Computed values

We ran DFT-r2SCAN on an Ag<sub>i</sub> center in cuprite (Cu<sub>2</sub>O) (remark: the spin is unsure; a lower state may be missing; this charge state isn't settled) and found that its local magnetic moment on the Ag atom in charge state 0, within its PAW sphere is 0.07 μ_B.